Calculated properties

r2SCAN+rVV10 gives orthorhombic GaGeAs (space group No. 31) a rigidity modulus of 50 GPa and an elastic modulus (E) of 122 GPa. DFT (r2SCAN) gives rhombohedral Zr-Tc compound Zr$_8$Tc(11$\bar{2}$3) surface (space group No. 155) (remark: perhaps lowered by a distortion) a specific surface energy of 1.49 J m-2. hybrid DFT (HSE06) predicts that In2Si2O7 (space group Fd-3m) has a theoretical energy band gap of 3.71 eV. revTPSS gives hexagonal strontium gold silicide Sr$_2$AuSi$_3$ (space group No. 191) a net magnetization of 0.00 Bohr magnetons per atom. r2SCAN+U gives murdochite (PbCu$_6$O$_8$) a net magnetization of 0.00 Bohr magnetons per atom. hybrid DFT (HSE06) predicts that tetragonal cesium lead silicide Cs$_2$PbSi (space group No. 88) has a volume per atom of 43.5 Å³/atom. hybrid DFT (HSE06) predicts that Al6WO12 (space group P-1) has a theoretical band-gap energy (incl. SOC) of 3.54 eV, a D$_{calc}$ of 4.77 g/cm³ and a decomposition energy ΔE$_d$ (compound minus competing phases) of 50 meV per atom. r2SCAN+rVV10 gives hexagonal ordered AlAs$_{0.25}$P$_{0.75}$ (space group No. 186) a rigidity modulus of 48 GPa and an elastic modulus (E) of 122 GPa. hybrid DFT (HSE06) predicts that BaGa4Te7 (space group Pmn21) has a theoretical minimum direct band gap of 1.64 eV and a theoretical band-gap energy (incl. SOC) of 1.40 eV. DFT (r2SCAN) gives spinel MgRh2O4 (space group Fd-3m) (temperature: 300) a r2SCAN BTE lattice thermal conductivity along c at 300 K of 55.90 W m⁻¹ K⁻¹. DFT (r2SCAN) predicts that trigonal AgBiP$_2$Se$_6$ (space group No. 149) has a rigidity modulus of 6 GPa and an elastic modulus (E) of 15 GPa. DFT (r2SCAN) predicts that rhombohedral manganese scandium zirconium nitride MnSc$_4$Zr$_3$N$_8$ (space group No. 166) (wavelength: 633, thickness: 10) has a CIE a* of -3, a CIE b* of -17, a chroma √(a*² + b*²) of 17, a solar absorptivity of a planar surface of 58 % and a visible light transmittance of a film 10 nm thick of 81 %. DFT (r2SCAN) predicts that tetragonal ordered Zr$_{0.5}$Ti$_{0.5}$RuTe (space group No. 115) has a volume per atom of 19.9 Å³/atom. DFT (r2SCAN) gives orthorhombic erbium tin sulfide Er$_2$SnS$_5$ (space group No. 44) a K$_0$ of 46 GPa. the Bethe-Salpeter equation (on r2SCAN's bands, from G0W0's gap) predicts that rhombohedral AsPO$_4$ (space group No. 146) (gap: G0W0) has a theoretical optical gap (first bright exciton, based on the G₀W₀ band gap) of 6.04 eV. hybrid DFT (HSE06) gives TaOCl2 (space group C2/m) a theoretical energy band gap of 1.82 eV. DFT (r2SCAN) predicts that cubic calcium iridium phosphide CaIrP (space group No. 198) has a net magnetization of 0.00 Bohr magnetons per atom. DFT (r2SCAN) predicts that PrNi2Si2 (space group I4/mmm) (remark: 4f moments left out) has a net magnetization of 0.00 Bohr magnetons per atom. r2SCAN+U predicts that orthorhombic WOF$_3$ (space group No. 19) (remark: without scattering by spins) has a κ$_L$ along a at 300 K (BTE, r2SCAN+U) of 1.87 W m⁻¹ K⁻¹, a lattice thermal conductivity along the b axis at 300 K (BTE, r2SCAN+U) of 2.88 W m⁻¹ K⁻¹, a κ$_{ph}$ ∥ c (300 K, BTE, r2SCAN with Hubbard U) of 2.48 W m⁻¹ K⁻¹, a largest eigenvalue of κ$_{lat}$ (r2SCAN+U, phonon BTE, T = 300 K) of 2.88 W m⁻¹ K⁻¹ and a r2SCAN+U BTE mean phonon thermal conductivity at 300 K neglecting phonon-isotope scattering of 2.42 W m⁻¹ K⁻¹. DFT (r2SCAN) predicts that the (210) surface of TaMn (space group Pm-3m) (no spin) has a specific surface energy of 3.68 J m-2. r2SCAN+D4 gives rhombohedral aluminum zirconium telluride AlZrTe$_3$ (space group No. 160) a volume per atom of 30.3 Å³/atom. Boltzmann equation in the hybrid HSE06 gives orthorhombic GaO (gallium(II) oxide) (space group No. 44) (temperature: 300) a direction-averaged lattice thermal conductivity κ$_{lat}$ at 300 K from the HSE06 phonon BTE of 36.66 W m⁻¹ K⁻¹, a lowest directional lattice thermal conductivity at 300 K from the Boltzmann transport equation with HSE06 of 26.36 W m⁻¹ K⁻¹, a ratio of κ$_L$ along the most conductive direction to that along the least conductive at 300 K (Boltzmann transport, HSE06) of 1.83, a mean relative phonon linewidth at 300 K (BTE, HSE06) of 0.68 % and a HSE06 BTE fraction of phonon thermal conductivity arising from intermode tunneling at 300 K of 0.19 %. r2SCAN+rVV10 predicts that orthorhombic lithium gallium antimonide LiGaSb$_2$ (space group No. 29) has a volume per atom of 25.1 Å³/atom. HSE06, of the electrons alone, at long wavelengths gives monoclinic ordered Hf$_{0.3}$Ti$_{0.7}$O$_2$ (space group No. 14) a refr. index of 2.300 and a Δn of 0.178.